Computed values

[r2SCAN+rVV10] Y₃PoI₇ [P3m1]: cell volume per atom = 41.0 Å³/atom
[r2SCAN meta-GGA] Sc₄Co₃Cu [P4/mmm]: nearest-neighbour Sc–Co distance = 2.69 angstrom, nearest-neighbour Sc–Cu distance = 2.81 angstrom
[r2SCAN+rVV10 shifted to the HSE06 gap] BeSnCl₄ [Pmn2₁]: n∞ = 1.96, optical dielectric constant = 3.82, refractive index at a wavelength of 589 nm = 2.02, birefringence Δn at long wavelengths = 0.045, 589 nm birefringence = 0.043, Abbe number (νd) = 19
[r2SCAN meta-GGA] NiCuZnAl [P4mm]: perceptual lightness L* = 72, a* value = 13, yellowness (b*) = -1, C* value in CIELAB color space = 14
[r2SCAN meta-GGA] CoNi3Ir2 [Fddd]: Co-site μ_spin magnitude (incl. SOC) = 1.92 Bohr magnetons, Ir-site μ_spin magnitude (incl. SOC) = 0.52 Bohr magnetons, total spin moment M_spin with spin–orbit coupling (SOC) = 5.11 μB per formula unit
[r2SCAN meta-GGA] La₄Al₂O₉ [P2₁/c]: electron effective mass at 3° from the normal to the ab plane = 0.60 m_0, electron effective mass me* along the b direction = 0.66 m_0, electron effective mass me* at 3° from a = 0.72 m_0
[r2SCAN meta-GGA] YMg₂Co [Cmcm]: total magnetic moment per atom = 0.00 μB/atom
[r2SCAN+rVV10] K₄Pu₃ZrSe₈ [R3̄m]: total magnetic moment per atom = 1.00 μB/atom
[r2SCAN meta-GGA] CaHf₂N₃ [Immm]: maximum ρλ over the transport axes = 36.7 ×10⁻¹⁶ Ω m²
[r2SCAN meta-GGA] Pt₅Ge₂ [C2/c]: hyperbolic spectral bandwidth Δ(ħω) = 0.00 eV, mean imaginary dielectric constant ε₂ due to interband transitions at wavelengths of 800 to 2500 nm = 51
[r2SCAN meta-GGA] CaIn₁₂Sn₆ [R3̄]: maximum ρλ over the transport axes = 19.1 ×10⁻¹⁶ Ω m²
[r2SCAN meta-GGA] La₂(CN₂)₃ [R3̄c]: ratio of bulk modulus to shear modulus = 5.23, longitudinal wave velocity = 5.25 km/s, shear-wave speed cs = 2.05 km/s, Debye-averaged speed of sound = 2.32 km/s, Debye temperature = 257 K, minimum lattice contribution to the thermal conductivity = 0.72 W/(m·K)